Calculated properties

* trigonal Fe₂Pt₃Al [P-3m1, No. 164]: r²SCAN largest site-resolved magnetic moment 3.30 μB, saturation magnetization 0.00 T, absolute value of the spin polarization at E_F 0.00 %, energy of the lowest non-ferromagnetic order relative to the ferromagnetic state -20 meV per magnetic atom
* orthorhombic Mn₂TiO₅ [Cmc2₁, No. 36]: HSE atomic volume 11.3 Å3/atom
* tetragonal zinc orthotitanate [I-42d, No. 122]: HSE heat of formation -2.23 eV per atom; vs experiment: Zn2TiO4 (spinel, Fd-3m): formation enthalpy -1652.1 kJ/mol, or -2.4461 eV/atom (298.15 K)
* Ni4PdPtIr2O16 [Cmm2]: r²SCAN largest site-resolved magnetic moment 1.44 μB, saturation magnetization 0.32 T, absolute value of the spin polarization at E_F 17 %, energy of the lowest non-ferromagnetic order relative to the ferromagnetic state 8 meV per magnetic atom
* PdIn16Ge7S32 [C2/m], (101) surface: r²SCAN surface energy γ 0.21 J m⁻²
* Cu2ZnSiSe4 [Pc]: r²SCAN heat of formation -0.49 eV per atom
* triclinic Li₃MgNbO₅ [P-1, No. 2], (-212) surface plane: r²SCAN surface energy γ 0.98 J m⁻²
* monoclinic Ta₂Te₃ [C2/m, No. 12], (20-1) surface plane: optB86b-vdW surface energy γ 0.20 J m⁻²
* tetragonal Cu₂PtSiSe₄ [I-42m, No. 121], (001) surface plane: r²SCAN surface energy γ 0.28 J m⁻²
* rhombohedral Ta₃Au₂C₂ [R-3m, No. 166], (0001) surface plane: RPBE energy of hydrogen adsorption with the revised Perdew–Burke–Ernzerhof (RPBE) functional 0.25 eV
* NaAlSnP2 [R3m], (0001) surface: r2SCAN+rVV10 (remark: may be polar) surface energy γ 0.62 J m⁻²
* tetragonal Na₄Ag₂VCl₈ [I4/mmm, No. 139], neutral missing Ag atom (Va_Ag): r2SCAN+rVV10 change in total supercell magnetisation on introducing a vacancy 0.22 μB
* Rb2Pd3S4 [Fmmm], interstitial H: the study of a defect in HSE06 (with r2SCAN's lattice and size correction) donor ionisation energy E_C − E_D calculated with HSE06 0.84 eV, HSE06 defect acceptor level above the VBM 2.03 eV, HSE06 energy separation between the deepest defect level and the nearest band edge 0.84 eV, HSE06 defect formation energy of interstitial hydrogen in the +1 charge state (Fermi level at the VBM, H₂ gas reservoir) 0.47 eV
* monoclinic Y₁₁GaW₁₂O₄₈ [Cm, No. 8]: r2SCAN+U heat of formation -2.83 eV per atom
* monoclinic YBi₃O₆ [P2₁, No. 4]: HSE computed VBM–CBM gap 3.21 eV
* RbNbSe2 [P63/mmc]: DD-r2SCANH with spin-orbit coupling computed VBM–CBM gap 1.02 eV
* monoclinic CuPd(NO₃)₄ [P2₁, No. 4]: r2SCAN+U+rVV10 computed min. direct gap 0.98 eV
* triclinic GdPaSn₂V₈O₂₈ [P-1, No. 2]: r²SCAN (remark: the magnetic order is undecided) largest site-resolved magnetic moment 6.85 μB, saturation magnetization 0.12 T, energy of the lowest non-ferromagnetic order relative to the ferromagnetic state 0.0 meV per magnetic atom
* cubic MoTc₂Ge [Fm-3m, No. 225]: r²SCAN net spin moment 0.00 Bohr magnetons per atom
* Ta6Au3N2 [C2/m], (001) surface, slab: large: r²SCAN hydrogen adsorption energy calculated with the r²SCAN functional 0.08 eV
* NiGeO3 [R-3], (10-14) surface: r²SCAN surface energy γ 1.32 J m⁻²
* tetragonal NaCa₁₄Ru(O₂)₁₆ [I4/mmm, No. 139]: r²SCAN largest site-resolved magnetic moment 3.32 μB, saturation magnetization 0.10 T
* hexagonal In₉Se₈ [P-6m2, No. 187]: r2SCAN+rVV10 atomic volume 32.1 Å3/atom
* monoclinic Fe₄Ir₃Al [P2₁/m, No. 11]: r²SCAN ρ_calc 13.06 g/cm3, energy relative to competing phases 69 meV atom⁻¹, cohesive energy of the solid 5.78 eV per atom, DOS at E_F 0.30 per eV per atom